{"compound": "zinc-blende boron nitride", "system": "Mn replacing B (Mn_B), charge 0, spin 2, about D2d symmetry, nucleus: N with 4 B at 1.54 to 1.57 Å, 3.99 Å from the atom with the most spin, mean of 4 alike", "method": "PBEsol on HSE06 geometries", "remark": "the ground state is unsure", "isotropic part of the nitrogen-14 hyperfine tensor [MHz]": 1.41, "¹⁴N anisotropic hyperfine constant b (A∥ = a + 2b) [MHz]": 0.23, "CQ(¹⁴N) [MHz]": -0.42, "Voronoi spin population of the atom [electrons]": 0.011}
{"compound": "wurtzite AlN", "space_group": "P63mc", "system": "C on N's site next to Li on Al's site, charge 0, spin 1/2, about Cs symmetry, nucleus: N with 4 Al at 1.86 to 1.88 Å, 2.79 Å from the atom with the most spin, mean of 2 alike", "method": "HSE", "remark": "this charge is never the stable one", "isotropic part of the nitrogen-14 hyperfine tensor [MHz]": 2.31, "¹⁴N anisotropic hyperfine constant b (A∥ = a + 2b) [MHz]": 1.57, "CQ(¹⁴N) [MHz]": 0.51, "asymmetry parameter of the electric-field-gradient (EFG) tensor": 0.73, "Voronoi spin population of the atom [electrons]": 0.025, "s-projected spin magnetization within the atom's PAW sphere [electrons]": 0.001}